crystal; space group; case; theory; remark; result
SnCoRhTi; F-43m, #216; -; PBEsol+DMFT; not the ground state; "largest screened d-shell local moment in the paramagnetic phase 1.160 Bohr magnetons; max. instantaneous d moment 1.626 Bohr magnetons"
Bi3Mn2; R-3c, #167; (0001) facet, thickness t = 8.7 Å; PBEsol+DMFT; -; "largest screened d-shell local moment in the paramagnetic phase 3.953 Bohr magnetons; max. instantaneous d moment 4.008 Bohr magnetons"
TiTa2AlC2; P63/mmc; Si substituting for Al, 1 in 8; PBEsol+DMFT; -; "largest screened d-shell local moment in the paramagnetic phase 0.039 Bohr magnetons; max. instantaneous d moment 1.523 Bohr magnetons"
Al2NiO4; I41/amd, #141; substitutional Au impurity at the Al site, 1 in every 8 substituted; PBEsol+DMFT; -; "largest screened d-shell local moment in the paramagnetic phase 1.914 Bohr magnetons; max. instantaneous d moment 1.941 Bohr magnetons"
NiPd2Pt2Fe4; C2/m, #12; (100) facet, thickness t = 5.4 Å; PBEsol+DMFT; -; "largest screened d-shell local moment in the paramagnetic phase 2.913 Bohr magnetons; max. instantaneous d moment 3.025 Bohr magnetons"
Ni4Pt3; R-3m, #166; -; PBEsol+DMFT; -; "largest screened d-shell local moment in the paramagnetic phase 0.459 Bohr magnetons; max. instantaneous d moment 1.065 Bohr magnetons"
Au2PdCr; P4/mmm, #123; -; PBEsol+DMFT; -; "largest screened d-shell local moment in the paramagnetic phase 4.434 Bohr magnetons; max. instantaneous d moment 4.505 Bohr magnetons"
ZnCo2Ge; P4/mmm, #123; -; PBEsol+DMFT; -; "largest screened d-shell local moment in the paramagnetic phase 0.192 Bohr magnetons; max. instantaneous d moment 1.346 Bohr magnetons; quasiparticle mass enhancement 1.471"
VTaLi2S4; Amm2, #38; -; PBEsol+DMFT; -; "largest screened d-shell local moment in the paramagnetic phase 0.189 Bohr magnetons; max. instantaneous d moment 1.857 Bohr magnetons"
Co3Cr; P63/mmc, #194; -; PBEsol+DMFT; -; "largest screened d-shell local moment in the paramagnetic phase 0.261 Bohr magnetons; max. instantaneous d moment 2.056 Bohr magnetons; quasiparticle mass enhancement 1.543"
Ti2ZrTe6; P-31m, #162; -; PBEsol+DMFT; -; "largest screened d-shell local moment in the paramagnetic phase 0.120 Bohr magnetons; max. instantaneous d moment 1.532 Bohr magnetons; quasiparticle mass enhancement 1.117"
V3Ga2N; P4132; -; PBEsol+DMFT; -; "largest screened d-shell local moment in the paramagnetic phase 0.235 Bohr magnetons; max. instantaneous d moment 1.844 Bohr magnetons"